First-principles data

With DFT (PBEsol), we obtain for Nb2ZrHf2S10 (P1) a density of states within about 0.4 eV of the Fermi level of 0.306 states/eV per atom.
Calculations on B1 aluminum arsenide with vdW-DF-cx (remark: doubtful) yield a density of states within about 0.4 eV of the Fermi level of 0.330 states/eV per atom.
With rev-vdW-DF2, we obtain for Pt4SSe7 (Pm) a density of states within about 0.4 eV of the Fermi level of 0.290 states/eV per atom.
Calculations on neutral antisite tin on the silicon sublattice (SnSi) (site 2 of 2) in SnSiGe2 (R3m) (32-atom cell) with DFT (PBEsol) yield a density of states within about 0.4 eV of the Fermi level of 0.089 states/eV per atom.